Q: What does PBE+D3(BJ) give for a sheet of HfSnSe4 in C2/m (2 layers)?
A: The cleavage energy Ecl is 0.4 J m-2.

Q: What does DFT (PBE) give for the neutral aluminum vacancy (V_Al) in layered hexagonal AlN (cell size N_atoms = 48)?
A: The average outward breathing displacement of the defect's nearest neighbours is 0.130 Å and the max. displacement of host atoms is 0.187 Å.

Task: estimate the PBE+D3(BJ) result for an isolated sheet of brucite-type H2CdO2 (1-layer-thick film) (remark: doubtful).
Answer: direction-averaged hole mass mh (harmonic mean) 1.344 m_e

Task: estimate the DFT (PBE) result for the (11-20) surface of AuInSn in #156 (9.4 Å slab).
Answer: density of states N(E) averaged over approximately EF ± 0.2 eV 0.418 states/eV per atom

Task: estimate the HSEsol result for substitutional ruthenium on the iron site (Ru_Fe) in ilmenite (TiFeO3) (1 out of 8).
Answer: total spin magnetic moment of the cell 28 μB and maximum site-projected spin moment 3.453 μB

Q: What does DFT (PBE) give for the (11-20) surface of VNbCN in #156 (4.3 Å slab)?
A: The density of states N(E) averaged over approximately EF ± 0.2 eV is 0.756 states/eV per atom.

Q: What does PBE+D3(BJ) give for the (010) surface of ordered Ga0.25Al0.75As0.75Sb0.25 in #8 (6.1 Å slab)?
A: The ionisation energy is 5.2 eV.

Task: estimate the DFT (PBE) result for Fe substituting for Ga (site 1 of 2) in Ga2AlP3 in P3m1 (1 in 8) (remark: doubtful: the moment doesn't fit the electron count, so bands are partly filled on this k-mesh).
Answer: total spin magnetic moment of the cell 3.107 μB and maximum site-projected spin moment 2.394 μB

Q: What does DFT (PBEsol) give for the neutral sulfur vacancy (V_S) in In2SiS in #160 (cell size N_atoms = 28)?
A: The density of states N(E) averaged over approximately EF ± 0.4 eV is 0.291 states/eV per atom.

Task: estimate the MACE-MPA-0+D3(BJ) (machine-learned potential) result for ZrSSe in P3m1.
Answer: volume per atom 23 Å³ per atom

Task: estimate the DFT (PBE) result for the (001) surface of MgCuAs in P4/nmm (12.6 Å film).
Answer: average nearest-neighbour interatomic distance 2.634 Å, distance between the top and bottom atomic planes of the slab 10.08 Å and shortest interatomic distance d_min 2.556 Å

Q: What does DFT (PBE) give for a neutral As vacancy (site 3 of 5) in In4AlAs5 in Cm (30-atom cell, from the pure elements) (remark: doubtful)?
A: The ΔEf is 2.3 eV.

Task: estimate the DFT (PBE) result for NaLiCu2Hf4Se10 in Amm2 (remark: doubtful).
Answer: direction-averaged hole mass mh (harmonic mean) 0.381 m_e

Task: estimate the DFT-LDA result for an isolated sheet of ordered Ti0.5Zr0.5Te2 in #10 (1-layer-thick film).
Answer: work function φ 5.2 eV

Task: estimate the DFT (PBE) result for Co4MnW3P4 in #6.
Answer: volume per atom 12 Å³ per atom

Q: What does DFT (PBE) give for neutral phosphorus on the arsenic site (P_As) (site 1 of 3) in ordered InP0.25As0.75 in #160 (cell size N_atoms = 32)?
A: The calculated energy separation between the highest filled and lowest empty states is 0.000 eV.